Simulation summary

SnVS4(110) surface [Imma], 7.4 Å film / PBEsol+DMFT / long-time d-shell moment in the paramagnet (maximum over sites): 1.648 μB / largest instantaneous d-shell moment m_inst: 2.197 μB
CsKCdSn [Amm2], neutral Sn vacancy (site 1 of 2), 32-atom cell, from the pure elements / r2SCAN (remark: doubtful) / formation energy: 1.6 eV